amorphous silicon calcium oxide (Ca/(Si+Ca) = 0.06) by r2SCAN+rVV10 (remark: a learned potential made the glass; this method failed its lab check; its conductivities tend to be low) → kAF (T = 600 K) 1.13 W/m·K